Si<sub>3</sub>N<sub>4</sub>/Si(001) interface, interstitial H (charge +1; 4.2 Å into the amorphous Si3N4 from the interface; nearest its centre are H at 0.0 Å, N at 1.0 Å and N at 2.1 Å) in a stack / PBEsol on HSE06 geometries (remark: atoms' shifts narrowly missed their lab check; one small model of the interface) / initial-state contribution to the defect-induced Si 2p binding-energy shift ΔE<sub>B</sub> of an individual atom 2.8 Å from the defect center (algebraically 2nd highest of 3 distinct shifts at that distance): 0.45 eV / defect-induced Si 2p BE shift without final-state effects (one atom 2.8 Å from the defect center, maximum signed value of the 3 site types there): 0.61 eV / defect-induced initial-state N 1s core-level shift for one atom 2.9 Å from the defect center: 0.29 eV / defect-induced initial-state N 1s core-level shift for one atom 3.0 Å from the defect center: 0.13 eV / defect-induced initial-state N 1s core-level shift for one atom 3.1 Å from the defect center: 0.69 eV / defect-induced initial-state Si 2p core-level shift for one atom 3.2 Å from the defect center: 0.38 eV
HfSiO4 on Si(001), Si dangling bond (backed by two Si and one O) (charge 0; spin moment 1 μB; 0.6 Å into the Si from the interface; nearest its centre are Si at 0.0 Å, O at 1.7 Å and Si at 2.3 Å) in a stack / PBEsol on HSE06 geometries (remark: atoms' shifts narrowly missed their lab check; one small model of the interface) / defect-induced initial-state Si 2p core-level shift for one atom 0.0 Å from the defect center: 0.22 eV / defect-induced initial-state O 1s core-level shift for one atom 1.7 Å from the defect center: 0.08 eV / mean defect-induced chemical shift of the silicon 2p binding energy (initial state, 2 atoms at 2.3 Å from the defect centre): 0.10 eV / defect-induced initial-state Si 2p core-level shift for one atom 3.1 Å from the defect center: 0.03 eV / defect-induced initial-state O 1s core-level shift for one atom 3.4 Å from the defect center: -0.11 eV / defect-induced initial-state Si 2p core-level shift for one atom 3.6 Å from the defect center: 0.04 eV
heterostructure of SiO<sub>2</sub> on 4H-SiC with (11-20) substrate orientation, O vacancy (charge +2; 0.6 Å into the amorphous SiO2 from the interface; nearest its centre are Si at 1.9 Å, O at 2.1 Å and Si at 2.2 Å) in a stack / PBEsol on HSE06 geometries (remark: atoms' shifts narrowly missed their lab check; one small model of the interface) / defect-induced initial-state Si 2p core-level shift for one atom 2.8 Å from the defect center: 1.00 eV / defect-induced initial-state C 1s core-level shift for one atom 2.9 Å from the defect center: 1.44 eV / defect-induced initial-state O 1s core-level shift for one atom 2.9 Å from the defect center: 0.88 eV / defect-induced initial-state C 1s core-level shift for one atom 3.0 Å from the defect center: 1.31 eV / defect-induced initial-state C 1s core-level shift for one atom 3.1 Å from the defect center: 1.23 eV / defect-induced initial-state C 1s core-level shift for one atom 3.3 Å from the defect center: 1.54 eV
Si<sub>4</sub>O<sub>5</sub>N<sub>2</sub>/Si(001) interface, Si dangling bond (backed by three Si, a model of the Pb1 centre) with added F (charge 0; 0.4 Å into the Si from the interface; nearest its centre are F at 0.8 Å, Si at 0.8 Å and Si at 2.6 Å) in a stack / PBEsol on HSE06 geometries (remark: atoms' shifts narrowly missed their lab check; one small model of the interface) / defect-induced initial-state Si 2p core-level shift for one atom 3.6 Å from the defect center: 0.04 eV / defect-induced initial-state Si 2p core-level shift for one atom 3.8 Å from the defect center: -0.08 eV / defect-induced initial-state O 1s core-level shift for one atom 3.9 Å from the defect center: 0.06 eV / defect-induced initial-state Si 2p core-level shift for one atom 4.0 Å from the defect center: -0.08 eV / defect-induced initial-state Si 2p core-level shift for one atom 4.1 Å from the defect center: 0.06 eV / defect-induced initial-state Si 2p core-level shift for one atom 4.2 Å from the defect center: 0.04 eV